Simulation summary

Calculations on Fe5CuSe6 (R-3, no. 148) (on the lattice of Mn5CuSe6) with DFT (PBE) yield a net magnetic moment μ of 1.32 μB/atom.

With vdW-DF-cx, we obtain for CuMnO2 (P-1, no. 2) (+2.4% biaxial strain in the (100) plane, other dimensions held) a net magnetic moment μ of 0.00 μB/atom.

With r²SCAN+rVV10, we obtain for AuCrSe2 (P-3m1) a net magnetic moment μ of 0.76 μB/atom.

With DFT (r2SCAN), we obtain for Ba2La2Ni4O11 (Cmmm) a net magnetic moment μ of 0.21 μB/atom.

Calculations on Fe2Co3Ni3 (P-4m2, no. 115) with DFT (PBEsol) yield a net magnetic moment μ of 1.50 μB/atom.

With DFT (PBE), we obtain for Eu2OTe (R-3m, no. 166) (+0.8% uniaxial strain along [11-20]) a net magnetic moment μ of 3.50 μB/atom.

With PBE+U, we obtain for La4MnOS6 (P6_3mc, no. 186) (remark: not the ground state) a net magnetic moment μ of 0.42 μB/atom.

With DFT (PBEsol), we obtain for Bi2AlFeO6 (R3) (+1.5% uniaxial strain along [0001]) (remark: not the ground state) a net magnetic moment μ of 0.50 μB/atom.

Calculations on CuVOTe (P4/nmm, no. 129) (+1% biaxial strain in the (001) plane) with PBE+U yield a net magnetic moment μ of 0.52 μB/atom.

Calculations on MnBr2 (C2/m, no. 12) (at 0.5 GPa) with r²SCAN+rVV10 yield a net magnetic moment μ of 0.00 μB/atom.

Calculations on MnFe3 (P2/m, no. 10) with DFT (PBEsol) yield a net magnetic moment μ of 1.78 μB/atom.

Calculations on CoAl (R-3m, no. 166) with DFT (LDA) yield a net magnetic moment μ of 0.00 μB/atom.

With DFT (PBE), we obtain for BaCo2Sb2 (P4/nmm, no. 129) a net magnetic moment μ of 0.12 μB/atom.

With LAK, we obtain for ordered Mn2In0.5Al0.5B2 (Cmmm, no. 65) a net magnetic moment μ of 1.10 μB/atom.

Calculations on CrTiZrN3 (P3m1) with RPBE yield a net magnetic moment μ of 0.36 μB/atom.

With MS2, we obtain for Pb2ZrRuO6 (Amm2, no. 38) a net magnetic moment μ of 0.20 μB/atom.